Calculated properties

compound, system, theory, remark, "log₁₀ of the net reaction rate per surface site (s⁻¹) at 150 °C, side reactions ignored", "log₁₀ of the net reaction rate per surface site (s⁻¹) at 250 °C, side reactions ignored", "log₁₀ of the net reaction rate per surface site (s⁻¹) at 350 °C, side reactions ignored"
amorphous Si3N4 with 4.3 NH2 and 4.3 NH per 100 Å² of surface, "reaction N-H* + Hf(NMe2)4 → N-Hf(NMe2)3* + HNMe2 (Hf(NMe2)4 = tetrakis(dimethylamido)hafnium) at a full inhibitor layer of CF3COOH (bound by CF3COOH + NH2* → C2O2F3* + NH3; 3.4 per nm²), 1.16 nm² periodic slab, gas held at 10 Pa", transition-state theory on ωB97M-V//r2SCAN+rVV10, not checked against measurements; its edge-sharing tetrahedra may be unusually reactive; one patch of a glass that a learned potential made; the slab has a lower form; with estimated vibrations, -14.0, -12.5, -11.4
amorphous SiO2 with 4.1 OH/nm², "reaction O-[C3H9Si]* + Ru(acac)2(CO)2 → O-Ru(acac)(CO)2* + [C3H9Si]acac (Ru(acac)2(CO)2 = bis(acetylacetonato)dicarbonylruthenium) at a full inhibitor layer of (dimethylamino)trimethylsilane (bound by SiMe3(NMe2) + H* → SiC3H9* + C2H7N; 2.8 per nm²), 1.45 nm² periodic slab, gas held at 10 Pa", transition-state theory on r2SCAN+rVV10, "not checked against measurements; from a constrained structure, not a true saddle; one patch of a glass that a learned potential made; the final products' energy is unknown; the slab has a lower form; with estimated vibrations", -40.7, -33.7, -29.0
amorphous Al2O3 with 7.2 OH per nm², "reaction O-H* + MoCp2H2 → O-MoH2(C5H5)* + CpH (MoCp2H2 = bis(cyclopentadienyl)dihydridomolybdenum) at a full inhibitor layer of (dimethylamino)trimethylsilane (bound by SiMe3(NMe2) + H* → SiC3H9* + C2H7N; 2.7 per nm²), less one molecule per cell,, 1.11 nm² cell, gas at 10 Pa", transition-state theory on rev-vdW-DF2//r2SCAN+rVV10, not checked against measurements; one patch of a glass that a learned potential made; the slab has a lower form; with estimated vibrations, -17.9, -14.6, -12.4
"W (110), bare", "reaction [CH2O]* + HfCp2Me2 → Me* + [CH2O]Hf(C5H5)2Me* (HfCp2Me2 = bis(cyclopentadienyl)dimethylhafnium) at a full inhibitor layer of trimethoxy(propyl)silane (bound by Si(nPr)(OMe)3 → SiC5H13O2* + CH2O* + ½ H2; 2.0 per nm²), 1.48 nm² periodic slab, gas held at 10 Pa", transition-state theory on r2SCAN+rVV10, "not checked against measurements; an unconfirmed saddle; the product can fall back, so it assumes a further step that takes 1 s; with estimated vibrations", -17.6, -17.4, -17.2